{"compound": "excess chlorine atom in a-Al60Ti40", "system": "averaged over the simulated samples", "method": "r2SCAN meta-GGA", "remark": "not checked against measurements; the chain of hops may not join up in DFT; a learned potential made the glass", "zero-point correction to the activation energy of permeation from Cl2 gas [eV]": 0.02}